rhombohedral Bi3 Sb1 Te6 in R-3m, Ta interstitial defect, ordered alloy by r2SCAN+rVV10 with HSE06 band edges (remark: a charge may not be stable; a lower state may be missing; such peaks were too low in GaN; this method missed its lab check on levels) -> emission peak if radiative (hole capture at charge +2) 0.28 eV
tetragonal ordered In0.5Al0.5P in P-4m2, Pt on the In site by r2SCAN with HSE06 band edges (remark: such peaks were too low in GaN) -> emission peak if radiative (electron capture at charge 0) 0.95 eV
Ga3AlP4 in P-43m, Bi on Al's site, an ordered alloy by r2SCAN with HSE06 band edges (remark: such peaks were too low in GaN) -> emission peak if radiative (hole capture at charge 0) 1.08 eV
luzonite-type Ga0.75Al0.25As, Mn interstitial defect, ordered alloy by r2SCAN with HSE06 band edges (remark: a lower state may be missing; such peaks were too low in GaN) -> emission peak if radiative (hole capture at charge +1) 0.54 eV
zircon (ZrSiO4), vanadium on the Si site by r2SCAN with HSE06 band edges (remark: such peaks were too low in GaN; this method missed its lab check on levels) -> emission peak if radiative (hole capture at charge 0) 2.43 eV
rhombohedral barium metatitanate in R3m, Mn on the Ti site by r2SCAN with HSE06 band edges (remark: a charge may not be stable; such peaks were too low in GaN; this method missed its lab check on levels) -> emission peak if radiative (hole capture at charge -1) 1.28 eV
ferroelectric orthorhombic hafnium(IV) oxide, Co on the Hf site by r2SCAN with HSE06 band edges (remark: such peaks were too low in GaN; this method missed its lab check on levels) -> emission peak if radiative (electron capture at charge -1) 2.70 eV
tetragonal ordered Mg0.5Zn0.5Se in P-4m2, Mo on the Mg site, ordered alloy by r2SCAN+rVV10 with HSE06 band edges (remark: such peaks were too low in GaN) -> emission peak if radiative (electron capture at charge +2) 1.32 eV